DFT results

With r2SCAN, we obtain for monoclinic Sr2Pd3Sn2 [C2/m] a V/N of 24.7 Å3/atom.